Compound	Symmetry	System	Method	Electronic DOS in a window of about ±0.2 eV centered on the Fermi energy [states/eV per atom]
rhombohedral NbSnS2Se2	R3m	at 3 GPa	HSE06+D3(BJ)	0.426